{"compound": "AgZrHfMg(110) surface", "space_group": "P4mm", "system": "11.1 Å film", "method": "HSE06 hybrid DFT", "theoretical band gap [eV]": 0.00}
{"compound": "SbAlO3", "space_group": "R3m", "method": "GGA-PBEsol", "shear modulus (Hill average) [GPa]": 58.88, "Young's modulus (Hill average) [GPa]": 151.2, "elastic constant C11 [GPa]": 271.8, "elastic constant C12 [GPa]": 94.46, "elastic constant C13 [GPa]": 25.88, "elastic constant C33 [GPa]": 231.0}
{"compound": "Nb7S12", "space_group": "C2/m", "system": "2D sheet, 1 layer", "method": "rev-vdW-DF2", "energy of formation [eV per atom]": -1.24}
{"compound": "Co2BaO3", "space_group": "P2/m", "method": "r2SCAN+rVV10", "density of states within about 0.4 eV of the Fermi level [states/eV per atom]": 0.399, "spin polarisation near the Fermi level [%]": -54.15, "largest spin moment on one atom [μB]": 0.985}
{"compound": "Y2ScAu", "space_group": "Imm2", "method": "r2SCAN meta-GGA", "volume [Å³ per atom]": 26.0}
{"compound": "Al8Hf3Sc", "space_group": "Cm", "system": "Cd incorporated on the Al sublattice (site 2 of 4), 1 in 24", "method": "HSE06 hybrid DFT", "density of states within about 0.4 eV of the Fermi level [states/eV per atom]": 0.291}
{"compound": "Fe3MnSe4", "space_group": "P-42m", "system": "As incorporated on the Se sublattice, 1 in 16", "method": "GGA-PBEsol", "substitution energy [eV]": 0.78}
{"compound": "NbCa3N3", "space_group": "Cmcm", "system": "O incorporated on the N sublattice (6-fold site), 1 in 12", "method": "AM05", "remark": "doubtful", "net spin moment of the cell [μB]": 0.011, "largest spin moment on one atom [μB]": 0.001}
{"compound": "famatinite (Cu3SbS4)", "method": "r2SCAN-L", "density of states within about 0.4 eV of the Fermi level [states/eV per atom]": 0.292}
{"compound": "Bi5Ba8Te", "space_group": "I-4", "system": "P incorporated on the Bi sublattice (site 2 of 2), 1 in 10", "method": "GGA-PBEsol", "density of states within about 0.4 eV of the Fermi level [states/eV per atom]": 0.656}
{"compound": "Mg3SSe2", "space_group": "Cc", "method": "GGA-PBEsol", "bulk modulus [GPa]": 51}
{"compound": "half-Heusler PbPtHf(110) surface", "space_group": "F-43m", "system": "11.3 Å film", "method": "GGA-PBEsol", "surface energy [J/m²]": 1.67}
{"compound": "Zn5S2SeTe2", "space_group": "R3m", "method": "r2SCAN meta-GGA", "mean electron mass [electron masses]": 0.15}
{"compound": "Sc2TaNbGe2", "space_group": "P-4m2", "method": "HSE06 hybrid DFT", "theoretical band gap [eV]": 0.00}
{"compound": "VLuO4", "system": "(001) slab, about 8 Å thick (on the ordered crystal's own axes), with S for the outermost O", "method": "r2SCAN meta-GGA", "electron affinity [eV]": 5.72}
{"compound": "BaSrLi2Bi2Te6", "space_group": "Pm", "method": "MACE-MPA-0 (machine-learned potential)", "bulk modulus [GPa]": 27}
{"compound": "AlCoMn2", "space_group": "F-43m", "method": "GGA-PBEsol", "remark": "doubtful", "largest spin moment on one atom [μB]": 2.405}
{"compound": "InZn2Y2", "space_group": "P4/mbm", "system": "neutral Zn-on-In antisite, 30-atom cell, from the pure elements", "method": "HSE06 hybrid DFT", "remark": "doubtful: it includes the strain energy of another functional's geometry", "defect formation energy [eV]": 0.79}
{"compound": "Hf8Si", "space_group": "I4/mmm", "system": "Ti incorporated on the Hf sublattice (next to 10 Hf and 2 Si), 1 in 24", "method": "MACE-MPA-0 (machine-learned potential)", "substitution energy [eV]": 0.02}
{"compound": "Zr2Y2O7(010) surface", "space_group": "C2/m", "system": "4.7 Å film", "method": "HSE12", "electron affinity [eV]": 1.43}
{"compound": "Hg2AsCl2", "space_group": "C2/m", "system": "neutral As monovacancy (site 2 of 2), 40-atom cell, from the pure elements", "method": "r2SCAN meta-GGA", "defect formation energy [eV]": 1.97}
{"compound": "AgTl3Rb2O2S", "space_group": "Pmm2", "method": "PBEsol+D3(BJ)", "remark": "doubtful: it includes the strain energy of another functional's geometry", "energy of mixing from Rb5AgO2S and Tl5AgO2S in the P4/mmm structure [meV/atom]": 4.485}
{"compound": "SnGaMn(001) surface", "space_group": "I4/mmm", "system": "18.3 Å film", "method": "DFT-LDA", "remark": "doubtful: it includes the strain energy of another functional's geometry", "surface energy [J/m²]": 1.10}
{"compound": "Y4Sb3Bi", "space_group": "Pm-3m", "system": "Se incorporated on the Bi sublattice, 1 in 4", "method": "DFT-LDA", "theoretical gap between filled and empty levels [eV]": 0.000}